Compound	Symmetry	System	Theory	Remark	Result
cubic ordered In₀.₂₅Al₀.₇₅As	P4̄3m	Re_Al, an ordered alloy, with the pure elements as reservoirs	DFT-HSE06	a hybrid suits this metal reservoir poorly; not checked against measurements	formation energy with the Fermi level at midgap 3.89 eV; energetically most favorable charge state, Fermi level halfway between VBM and CBM 0.00 e; formation energy at the VBM for charge state +2 2.97 eV; formation energy at the VBM for charge state +1 3.15 eV; formation energy at the VBM for charge state 0 3.89 eV; formation energy at the VBM for charge state -1 5.67 eV
tausonite (STO)	-	potassium substituting for titanium, μi = μi(pure element) for every species	r2SCAN with HSE06 band edges	not converged with the cell's size; not checked against measurements	formation energy with the Fermi level at midgap 11.16 eV; energetically most favorable charge state, Fermi level halfway between VBM and CBM -3 e
triclinic ordered GeSe₀.₂₅S₀.₇₅	P1̄	K_Ge, an ordered alloy, on the 2i site with 3 S neighbours at a mean 2.44 Å, with the pure elements as reservoirs	DFT-HSE06	not checked against measurements	formation energy with the Fermi level at midgap -1.76 eV; energetically most favorable charge state, Fermi level halfway between VBM and CBM -1 e; formation energy at the VBM for charge state -1 -0.94 eV
cubic ordered In₀.₂₅Al₀.₇₅P	P4̄3m	Pt_In, an ordered alloy, with the pure elements as reservoirs	r2SCAN with HSE06 band edges	not checked against measurements	formation energy with the Fermi level at midgap 1.76 eV; energetically most favorable charge state, Fermi level halfway between VBM and CBM 0.00 e
monoclinic Al₇BN₈	Cm	K_Al, an ordered alloy, on the 4b site with 4 N neighbours at a mean 1.90 Å, with the pure elements as reservoirs	rev-vdW-DF2 with HSE06 band edges	a lower state may be missing; not converged with the cell's size; not checked against measurements	formation energy with the Fermi level at midgap 7.04 eV; energetically most favorable charge state, Fermi level halfway between VBM and CBM -2 e
hexagonal molybdenum(IV) telluride	-	Pb_Mo, with the pure elements as reservoirs	r2SCAN+rVV10 with HSE06 band edges	not checked against measurements	formation energy with the Fermi level at midgap 3.78 eV; energetically most favorable charge state, Fermi level halfway between VBM and CBM 0.00 e
GaAl3P4	P-43m	W on Ga's site, an ordered alloy, with the pure elements as reservoirs	DFT-HSE06	a hybrid suits this metal reservoir poorly; not checked against measurements	formation energy with the Fermi level at midgap 3.27 eV; energetically most favorable charge state, Fermi level halfway between VBM and CBM 1 e; formation energy at the VBM for charge state +1 2.12 eV; formation energy at the VBM for charge state 0 3.67 eV; formation energy at the VBM for charge state -1 5.70 eV
ferroelectric LiNbO3	R3c	Mn on Nb's site, with the pure elements as reservoirs	rev-vdW-DF2 with HSE06 band edges	not checked against measurements	formation energy with the Fermi level at midgap 4.77 eV; energetically most favorable charge state, Fermi level halfway between VBM and CBM -1 e
α-bismuth(III) telluride	-	Pᵢ, with the pure elements as reservoirs	rev-vdW-DF2 with HSE06 band edges	a lower state may be missing; not checked against measurements	formation energy with the Fermi level at midgap 1.71 eV; energetically most favorable charge state, Fermi level halfway between VBM and CBM 3 e
cubic ordered Mg₀.₇₅Cd₀.₂₅Te	P4̄3m	Ge_Te, an ordered alloy, in the growth that favours it most, with chemical potentials relative to the elements of 0 eV for Ge and -1.03 eV for Te	r2SCAN+rVV10 with HSE06 band edges	not checked against measurements	formation energy with the Fermi level at midgap 2.76 eV
luzonite-type Ga₀.₇₅Al₀.₂₅As	-	Ge_Al, an ordered alloy, with the pure elements as reservoirs	r2SCAN with HSE06 band edges	not checked against measurements	formation energy with the Fermi level at midgap 1.47 eV; energetically most favorable charge state, Fermi level halfway between VBM and CBM 1 e
cubic CaF₂ (calcium difluoride)	Fm3̄m	Er_Ca, with the pure elements as reservoirs	rev-vdW-DF2 with HSE06 band edges	the guest's 4f shell is frozen; not checked against measurements	formation energy with the Fermi level at midgap -1.36 eV; energetically most favorable charge state, Fermi level halfway between VBM and CBM 1 e